Simulation summary

Ba3Cr2S6 (R-3c)
functional: r²SCAN
enthalpy of formation: -1.80 eV per atom

CdI2-type MnI2
functional: r²SCAN+U+rVV10
enthalpy of formation: -0.85 eV per atom
measured: formation enthalpy = -59.3 kcal/mol, or -0.857 eV/atom (298 K)

rhombohedral CeKS2 (R-3m, no. 166)
functional: r²SCAN+rVV10
enthalpy of formation: -2.14 eV per atom

monoclinic Zr2Sc2N3 (C2/m, no. 12)
functional: r²SCAN
enthalpy of formation: -1.77 eV per atom

langasite-type ZrGa5La3O14
functional: r²SCAN
enthalpy of formation: -2.88 eV per atom

orthorhombic Nb2BaO4 (Pbcm, no. 57)
functional: r²SCAN
enthalpy of formation: -2.85 eV per atom

BeAlSiO4(OH) (P21/c)
functional: r²SCAN
enthalpy of formation: -2.79 eV per atom
measured: formation enthalpy = -2533 kJ/mol (euclase, 298 K)

rhombohedral NbInO3 (R-3, no. 148)
functional: r²SCAN
enthalpy of formation: -2.29 eV per atom